* Ti5NbIr6 (Immm), (001) surface, 12.2 Å film: GGA-PBEsol work function 4.55 eV
* tetragonal LaCoGa$_{6}$ (P4/mmm), neutral antisite Ga on the La sublattice, 32-atom supercell, referenced to the pure elements: r2SCAN+rVV10 (remark: doubtful: the cell's symmetry or starting geometry may have kept it from a lower structure) formation energy 4.33 eV
* tetragonal MgZn$_{2}$WN$_{4}$ (I-42m), (100) slab, film 4.7 angstroms in thickness: HSE electron affinity 4.92 eV
* MnAl (Pm-3m), In substituting for Mn, 1 in 16: r²SCAN lattice constant a 3.052 Å, mean distance from the doped site to its 8 nearest neighbours 2.768 Å, change in volume per atom 2.071 %
* trigonal LuRhSn (P31m), Cu substitutional on Rh (next to 6 Lu and 3 Sn), substituted fraction x = 1/9: HSE density of states within about 0.4 eV of the Fermi level 0.345 states/eV per atom
* monoclinic Sc$_{2}$GaAlN$_{4}$ (C2/m): MACE-MPA-0 (machine-learned potential) volume 10.3 Å³/atom
* monoclinic Cu$_{3}$PSSe$_{3}$ (Cm), Bi substitutional on Se (site 1 of 2), substituted fraction x = 1/12: r²SCAN lattice constant a 7.716 Å, lattice constant b 7.679 Å, lattice constant c 6.583 Å, mean distance from the doped site to its 4 nearest neighbours 2.629 Å, change in volume per atom 1.948 %
* RbCaCl3 (P4/mbm), (100) surface, 3.7 Å film: HSE12 ionization energy 7.75 eV